Calculated properties

When monoclinic MnAg2Na4Cl8 [C2/m] is calculated with r2SCAN+rVV10, the V/N is 22.4 Å3/atom.